DFT results

Q: What does PBEsol give for polar orthorhombic (Pca21) ZrO2 with Ce on 6.25% of the cation sites ((111) film at -1% biaxial strain, one quasi-random Zr30Ce2O64 cell, lowest unconstrained path found for polarization reversal in 32 formula units) (remark: not checked against measurements)?
A: The energy barrier for polarization reversal is 24.9 meV per formula unit.

Task: estimate the LDA result for calcium-doped HfO2 in the polar Pca2_1 phase, Ca on 3.12% of cation sites with compensating V_O on 1.56% of O sites ((001) film, biaxial strain ε = -3%, one Hf31CaO63 quasirandom cell, lowest-lying unconstrained +P to −P path found, 32 f.u.) (remark: not checked against measurements; the path passes a structure below both polar states).
Answer: energy barrier for polarization reversal 26.7 meV per formula unit